DFT results

monoclinic Cu2B2S3Se (C2, monoclinic), Te_S (site 2 of 2), 1 out of 12 | r2SCAN meta-GGA | calculated largest energy gap near the Fermi level: 1.687 eV | calculated electronic gap between occupied and empty levels: 1.687 eV
Pb2Cd2SnSe5 (C2/m), neutral Cd vacancy, 30-atom cell | HSE06 hybrid DFT (remark: doubtful) | calculated largest energy gap near the Fermi level: 0.323 eV